AlGa3Te6 (P1) was studied in HSE06, where its formation energy from the elements equals -0.45 eV per atom. Within r²SCAN, tetragonal ZnSiP₂ (zinc silicon phosphide) (#115) is found to have a formation energy from the elements of -0.35 eV per atom. Measurements on ZnSiP2 (I-42d) find a formation enthalpy of -123.9 kJ/mol.